When the C_N defect (site 2 of 4) in orthorhombic Sc₅GaN₆ (Pmmm) (substituted fraction x = 1/24) is calculated with HSE06 (remark: doubtful), the calculated widest gap near the Fermi level is 1.045 eV, the net spin moment of the cell is 0.000 μB and the largest spin moment on one atom is 0.000 μB.